Simulation summary

Task: estimate the rev-vdW-DF2 result for CH on Co/Si-terminated CoSi(100) in the presence of preadsorbed silicon (16.2 × 10¹⁴ atoms/cm²) (1.17 nm² of surface per periodic cell) (remark: this method missed its lab check on clean surfaces; the surface itself rearranges; the layer rearranges into a lower form than its reference; the layer is metastable).
Answer: formation energy (against CH4(g) and H2(g)) 0.03 eV and change in adsorption energy from the clean surface (positive if weaker) -1.23 eV

Q: What does rev-vdW-DF2 give for the BCl2/Mo(110) adsorption system (remark: this method missed its lab check; some starts fell apart, so it may be short-lived)?
A: The formation energy (against HCl(g), BH3(g) and H2(g)) is -3.41 eV.

Task: estimate the rev-vdW-DF2 result for cyclo[CH(SiH2)CHCHCHCH] adsorbed on Si/Ti-terminated C54-TiSi2(131) (axes a < b < c) (remark: this method missed its lab check; an adsorbate has partly split; some starts fell apart, so it may be short-lived).
Answer: formation energy (against SiH4(g), CH4(g) and H2(g)) 3.77 eV

Task: estimate the r2SCAN+rVV10//rev-vdW-DF2 result for adsorbed H atom on NH-precovered Rh(111), NH precoverage 6.0 × 10¹⁴ cm⁻² (1.01 nm² of surface per periodic cell) (remark: the same calculation in rev-vdW-DF2 missed its lab check on clean surfaces; the slab's lower magnetic state isn't used).
Answer: formation energy (against H2(g)) -0.54 eV and change in adsorption energy from the clean surface (positive if weaker) 0.09 eV

Q: What does HSE give for an O vacancy in amorphous InGaZnO4 (cooled at 3 K/ps) (mean over 6 sites with 1 In + 1 Ga + 2 Zn around the O site, Fermi level at the conduction band minimum, against ½O2) (remark: a learned potential made the glass; not checked against measurements; some of its traps are shallow in r2SCAN, and may ionise in a larger cell)?
A: The formation energy (charge 0) is 3.59 eV.

Q: What does rev-vdW-DF2 give for SiCH3 adsorbed on the Si-terminated (10-11) surface of hexagonal MoSi2 (remark: this method missed its lab check)?
A: The formation energy (against CH4(g), SiH4(g) and H2(g)) is -0.75 eV.

Task: estimate the rev-vdW-DF2 result for Ti(CH3)* on Si-terminated TiSi(210) (cell axes b < c < a) (remark: this method missed its lab check).
Answer: formation energy (against Ti(s), CH4(g) and H2(g)) 0.80 eV

Task: estimate the optB88-vdW//rev-vdW-DF2 result for Ru(CH3CH)Cp(CO)2 adsorbed on Ru(0001) (remark: the same calculation in rev-vdW-DF2 missed its lab check; some starts fell apart, so it may be short-lived).
Answer: formation energy (against Ru(s), CH4(g), H2O(g) and H2(g)) 8.38 eV

Task: estimate the HSE result for interstitial O in a non-crystalline In-Ga-Zn mixed oxide (In:Ga:Zn = 1:2:1 by moles of metal) (at a site where it rests at charge 0 as a peroxide ion, with O bonded to Ga at 1.91 Å, Zn at 1.94 Å, and O bonded to Ga at 1.87 Å, Fermi level at the conduction band minimum, against ½O2) (remark: a learned potential made the glass; not checked against measurements, and a related check on crystals missed; one site in one model).
Answer: formation energy (charge 0) 0.97 eV and formation energy (charge -2) -1.26 eV

Task: estimate the HSE result for interstitial H near the interface of amorphous Al2O3 on amorphous InGa3Zn2O8 (2.4 Å into the amorphous Al2O3 from interface 2, bonded to 1 O at charge +1, bonded to 2 Al at charge -1, Fermi level at the VBM of amorphous InGa3Zn2O8, against H2 molecules) (remark: one site in one model; not checked against measurements).
Answer: formation energy (charge +1) -3.49 eV, formation energy (charge 0) 2.34 eV and formation energy (charge -1) 4.66 eV

Q: What does optB88-vdW//rev-vdW-DF2 give for PH2 on the Si-terminated (110) surface of Mo3Si (remark: the same calculation in rev-vdW-DF2 missed its lab check)?
A: The formation energy (against PH3(g) and H2(g)) is -1.02 eV.

Q: What does r²SCAN give for a substitutional chlorine impurity (Cl_O) in an amorphous oxide of In and Zn in the atomic ratio 1:1 (O site whose first shell was In at 2.08, 2.09, 2.26 and 2.33 Å, electron chemical potential at the CBM, atomic chemical potentials set by ½Cl2 and ½O2) (remark: a learned potential made the glass; not checked against measurements; one site in one model; includes a lasting rearrangement of the glass)?
A: The formation energy (charge +1) is 1.37 eV.